Computed values

Q: What does RPBE//rev-vdW-DF2 give for the elementary step Al(N(CH3)2)3F* → Al(N(CH3)2)3* + F* over the Al–Ru-terminated (110) surface of RuAl (remark: this method puts whole depositions too far uphill)?
A: The surface reaction energy ΔE, each adsorbate in its own cell is 0.24 eV.

Q: What does HSE06 give for a Pb substitutional on Ga in β-Ga2O3 [C2/m] (on Ga bonded to 6 O at 2.00 Å on average, magnetization 0 μB per cell at charge +1 and 1 μB per cell at charge 0) (remark: one charge is never the lowest (negative U); the host also self-traps holes; such barriers missed their lab check, and real ones can be far lower)?
A: The classical thermal barrier for hole capture from the 1D configuration-coordinate model, starting charge state 0 is 1.08 eV.